Computed values

r2SCAN run on cubic SiC (silicon carbide) (space group F-43m, #216), Si-site Nb at the 30° C-core Shockley partial, Burgers vector 1/6⟨112⟩, line along ⟨110⟩, glide plane (111), core structure: glide set, with its core atoms paired along the line, one defect per 12.3 Å of line finished: d_NN(Nb) at the dislocation core, q = +1 = 1.99 Å, Löwdin charge on Nb at the dislocation core in charge state +1 = 1.23 e, distance of the lowest-energy site from the dislocation core centre, charge state +1 = 2.7 Å, percentage excess in Voronoi volume, in the pristine core, at its preferred site in charge state +1 = 4.5 %